| crystal | symmetry | functional | calculated Eg (with SOC) [eV] |
|---|---|---|---|
| Ca3LaPt4 | P4/mmm, no. 123 | DFT-r2SCAN | 0.00 |
| Mn2Pd2Au | C2/m, no. 12 | DFT-r2SCAN | 0.00 |
| Ba2Pt4Ge3Sb | P-4m2 | DFT-r2SCAN | 0.00 |
| HfIrGa | Pnma, no. 62 | DFT-r2SCAN | 0.00 |
| BiPt2Se3 | P-3m1, no. 164 | DFT-HSE06 | 0.00 |
| CaPd6Au6 | Immm | DFT-r2SCAN | 0.00 |
| Sc4PbC2S | P-6m2, no. 187 | DFT-r2SCAN | 0.00 |
| Ca3PdSn3Bi2 | P-62m, no. 189 | DFT-HSE06 | 0.00 |
| Ca3Au4Zn2Sn2 | P-3m1 | DFT-r2SCAN | 0.00 |
| Bi2Nb3S6 | P63/mcm, no. 193 | DFT-HSE06 | 0.00 |
| TaVB2 | Amm2, no. 38 | DFT-r2SCAN | 0.00 |
| Ni5Sn | Cmmm | DFT-r2SCAN | 0.00 |